formula  space group  case  theory  energy relative to the unstrained cell [meV/atom]  mean in-plane stress, positive in tension [GPa]
CdZn<sub>7</sub>S<sub>6</sub>Te<sub>2</sub>  P3m1, no. 156  +1.5% isotropic strain within the (11-20) plane  Stillinger-Weber (force field)  4.711  2.154